Simulation summary

[HSE] wurtzite gallium(III) nitride, P_N-V_Ga associate, spin magnetic moments of 0 and 1 μB in charge states -1 and -2, respectively (remark: the same atoms are lower as another defect): ΔQ in the one-dimensional configuration coordinate diagram (-1/-2) = 3.99 amu^½ Å, largest shift in atomic position between the relaxed -1 and -2 charge states = 0.51 Å